DFT-PBE predicts that 1T-rhodium ditelluride ((0001)-plane biaxial strain: +2.4%) has a N(E) within ~0.2 eV of EF of 0.545 states/eV per atom, an average band velocity magnitude at EF of 6.382 10⁵ m/s, an energy difference ΔE with respect to the unstrained lattice of 11.38 meV/atom and a ⟨σ∥⟩ (tension positive) of 2.655 GPa.

DFT (LDA) gives D022-TiGa3 [I4/mmm] (+1.6% biaxial strain in the (100) plane) a N(E) within ~0.2 eV of EF of 0.351 states/eV per atom and an average band velocity magnitude at EF of 5.616 10⁵ m/s.

DFT-r2SCAN predicts that Sr2Au2SiGe [Pmm2] has a N(E) within ~0.2 eV of EF of 0.484 states/eV per atom.

DFT (LDA) predicts that TaMoS3Se [P3m1] (+0.5% biaxial strain in the (0001) plane) has a N(E) within ~0.2 eV of EF of 0.423 states/eV per atom.

LAK predicts that alpha-molybdenum disilicide (P = 12 GPa) has a N(E) within ~0.2 eV of EF of 0.064 states/eV per atom.

r²SCAN+rVV10 gives In2BiF (indium bismuth fluoride) [P4/nmm, tetragonal] a N(E) within ~0.2 eV of EF of 0.256 states/eV per atom.

SCAN gives nickel monosilicide (NiSi) [Pmmn, orthorhombic] ((100)-plane biaxial strain: -2.4%) a N(E) within ~0.2 eV of EF of 0.262 states/eV per atom and an average band velocity magnitude at EF of 6.019 10⁵ m/s.

DFT-PBEsol gives fcc cadmium a N(E) within ~0.2 eV of EF of 0.355 states/eV per atom, an elastic stiffness c11 of 90.54 GPa, an elastic stiffness c12 of 49.09 GPa and an elastic stiffness c44 of -1.58 GPa.

r²SCAN+rVV10 predicts that CdGeAs4N2 [P-6m2, hexagonal] has a N(E) within ~0.2 eV of EF of 0.402 states/eV per atom.

DFT-PBEsol gives the Sr-Zn-Tl-In compound Sr2Zn4TlIn [R-3m, rhombohedral] (cell parameters taken from Sr2Hg4TlIn) a N(E) within ~0.2 eV of EF of 0.486 states/eV per atom.

DFT-PBEsol gives GaAlNAs [P3m1] (on the lattice of GaAlNP) a N(E) within ~0.2 eV of EF of 0.096 states/eV per atom.

rev-vdW-DF2 predicts that ordered Ti0.5Zr0.5Te2 [P2/m, monoclinic] (ε_[010] = -2.4%, uniaxial) (remark: doubtful) has a N(E) within ~0.2 eV of EF of 0.383 states/eV per atom.